4H-SiC, Va_{C}-Sc_{Si} pair, 4H polytype, charge -2, spin 1/2, on the hexagonal site of C and the quasi-cubic site of Si, about Cs symmetry, nucleus: C with 4 Si at 1.85 to 1.90 Å, 3.58 Å from the atom with the most spin, mean of 2 alike / r²SCAN on HSE06 geometries (remark: in a test radical the isotropic part was over 25% off the all-electron value) / isotropic ¹³C hyperfine coupling constant 10.2 MHz / dipolar part of the ¹³C hyperfine interaction, (A∥ − A_iso)/2 1.94 MHz